First-principles data

interstitially H-doped Σ5 (210)[001] symmetric tilt GB in CsCl-type RuAl, 0.84 solute atoms per nm²; LAK + Landauer transport (remark: the same calculation in r2SCAN missed its lab check on pure metals' clean boundaries; may not be converged); increase in resistance-area product over the clean boundary 0.15 fΩ m²; specific resistance 2.10 fΩ m²; mean electron reflection probability 73.6 %; areal Landauer conductance 0.3505 ×10¹⁵ S/m²
wurtzite gallium nitride (P63mc), point defect Fe_Ga, charge -1, spin 2, about Cs symmetry, nucleus: Ga with 4 N at 1.92 to 1.96 Å, 3.15 Å from the atom with the most spin; DD-PBE0 on HSE06 geometries; e²qQ/h for ⁶⁹Ga -9.97 MHz; ∫(ρ↑ − ρ↓) dV over the atom's Voronoi cell 0.007 electrons
bare (010) surface of NiSi (space group Pnma, b < a and b < c), Si atom (in C2H6ClSi; bonded to 2 C and Cl, and to Si of the surface) of reacted SiMe2Cl2 (split into C2H6ClSi (on Ni and Si) and Cl (on Si)), coverage 0.89 per nm²; RPBE ΔSCF on r2SCAN+rVV10 geometries (remark: its lab check passed, but had no case like this; the thin slab distorts; the surface is metastable, as it has a lower form; other products may be lower); BE(Si 2p3/2) relative to the Fermi edge with single-line experimental calibration 100.61 eV; Si 2p3/2 binding energy shift relative to the substrate peak 0.93 eV
isolated slab with 8 metal-atom layers built from bulk P42/nmc ZrO2 in the (112) orientation, indexed on a 3.6 × 3.6 × 5.2 Å cell, with 3 × (O replaced by NH) on each face per 37 Å² cell; PBEsol on r2SCAN+rVV10 geometries (remark: not checked against measurements; sensitive to the arrangement of H); unsigned vacuum potential jump ΔV_vac between opposite faces 0.00 eV
free pair of neutral titanium and platinum atoms, lowest electronic state found; scalar-relativistic r2SCAN; energy of the HOMO with the atoms 0.3 Å apart -4.50 eV; energy of the HOMO with the atoms 0.35 Å apart -5.36 eV; energy of the HOMO with the atoms 0.4 Å apart -4.71 eV; energy of the HOMO with the atoms 0.45 Å apart -1.92 eV; energy of the HOMO with the atoms 0.5 Å apart -3.24 eV; energy of the HOMO with the atoms 0.6 Å apart -2.81 eV
free pair of neutral sodium and strontium atoms, lowest electronic state found, relative to the separate atoms; scalar-relativistic r2SCAN (remark: not checked against measurements); two-body interaction energy at 0.2 Å separation 7996.3 eV; two-body interaction energy at 0.25 Å separation 5012.9 eV; two-body interaction energy at 0.3 Å separation 3279.6 eV; two-body interaction energy at 0.35 Å separation 2235.8 eV; two-body interaction energy at 0.4 Å separation 1587.0 eV; two-body interaction energy at 0.45 Å separation 1167.6 eV
single Ru adatom on Ni-substituted Ta(110) (Ni in 1/4 of the top layer); transition-state theory on r2SCAN+rVV10 with PBEsol's prefactor (remark: not checked against measurements; the slab's magnetism may be an artefact; the added element's arrangement is assumed; the prefactor is assumed, and may be tenfold off; only a scale, as the barrier is under 3 kT); adatom-surface atom exchange rate per path at 400 °C 1.6e+11 s⁻¹
beta-silicon nitride, point defect N_Si, net spin 1 μB at charge 0 and 0 μB at charge -1, in a metastable form at charge 0; DFT (r2SCAN) (remark: such barriers missed their lab check, and real ones can be far lower); Marcus barrier for hole capture in charge state -1 0.05 eV
adsorbed atomic aluminum on Al-terminated Ni2Al3(10-11), 1.21 nm² cell; rev-vdW-DF2 (remark: the program warned about an electronic state); φ (coverage 6.6 nm⁻²) 4.28 eV; mean Bader charge per adsorbate at 6.6 per nm² 0.00 e; φ (coverage 8.3 nm⁻²) 4.35 eV; mean Bader charge per adsorbate at 8.3 per nm² -0.01 e; φ (coverage 10.8 nm⁻²) 4.43 eV; mean Bader charge per adsorbate at 10.8 per nm² 0.02 e
boron-doped zinc blende AlN, 2.08 at.% on the cation sublattice, stress-free, one quasi-random Al47BN48 cell; HSE06 on r2SCAN+rVV10 geometries (remark: not checked against measurements); energy above the wurtzite phase 51.3 meV per formula unit
post-reaction complex of the ligand exchange AlH(CH3)2 + SiH2Cl2 → AlH(CH3)Cl + SiH2ClCH3 in the gas phase, singlet; ωB97M-V//ωB97X-D3(BJ) (remark: not checked against measurements); ΔH(298 K) relative to separated reactants -123.8 kJ/mol
scission of surface-bound CH3NH into surface-bound CH3 and NH on Ru(10-15); r2SCAN+rVV10//rev-vdW-DF2 (remark: the same calculation in rev-vdW-DF2 missed its lab check); activation energy from the adsorbed reactant 1.61 eV